Simulation summary

Compound, Space group, Case, Functional, Result
Zr2MoAu, "P4/mmm, tetragonal", "(110) face, slab thickness = 7.2 Å", r2SCAN+SOC, work function φ 4.1 eV
Sc3FeIn3Ge2, "P-62m, hexagonal", "(10-10) face, slab thickness = 12.2 Å", DFT-LDA, "near-Fermi-level density of states (DOS, window half-width ≈ 0.2 eV) 0.711 states/eV per atom"